- Mo(110)/a-SiO2/Mo(110) stack with 1.8 extra O atoms per nm², Mo atom (bonded to 1 O at 1.95 Å and 10 Mo at 2.62 to 3.25 Å; in the electrode's outer plane) in a stack: r2SCAN (remark: one small model of the interface; the stack has a lower, rebuilt form) topological (Bader) charge of Mo in the ground state 0.43 e